| crystal | symmetry | theory | result | measured |
|---|---|---|---|---|
| TaNbP₂ | #44 | PET-OMat-S (machine-learned potential) | shear modulus (Hill average) 111.5 GPa; Young's modulus (Hill average) 281.6 GPa | - |
| rhombohedral Bi2Se3 | R-3m | LDA | shear modulus (Hill average) 29.31 GPa; Young's modulus (Hill average) 74.07 GPa; elastic constant C11 101.4 GPa; elastic constant C12 29.99 GPa; elastic constant C13 37.56 GPa; elastic constant C33 64.84 GPa | Bi2Se3 (R-3m): Young's modulus 58.6 GPa (film, polycrystalline, (00l)-textured, nanoindentation) |